| Crystal | System | Method | Remark | Result |
|---|---|---|---|---|
| Mo self-diffusion along the Σ11 (332)[1-10] symmetric tilt grain boundary in bcc Mo | - | r²SCAN | this method missed its lab check | vacancy formation energy Ev^f (Mo) 1.80 eV; Mo self-interstitial atom formation energy 2.31 eV |
| Mo self-diffusion along the coincidence interface of Mo(110) with Ta-terminated WC-type TaN(0001) | near-coincidence 15:14 cell, rotated through 0.4°, TaN layer under 1.4% and -0.7% in-plane strain | PBEsol | the same calculation in r2SCAN missed its lab check; an idealized interface | vacancy formation energy Ev^f (Mo) 2.84 eV |